DFT results

When the initial uptake of MoOCl4 with no inhibitor on clean Cu(111) vs. amorphous SiO₂ with 4.1 OH/nm² (precursor at 10 Pa) is calculated with transition-state theory on rev-vdW-DF2//r2SCAN+rVV10 (no better than guessing on published processes) (remark: this method missed its lab check on sticking probabilities; first steps on ideal surfaces, not a film's selectivity; one patch of a glass that a learned potential made; the slab has a lower form; this approach missed its lab check on selectivity; uptake on Cu(111) may be too high), the log10 of the uptake rate ratio of Cu(111) to SiO₂ at 250 °C is 2.3 and the log10 of the uptake rate ratio of Cu(111) to SiO₂ at 400 °C is 2.1.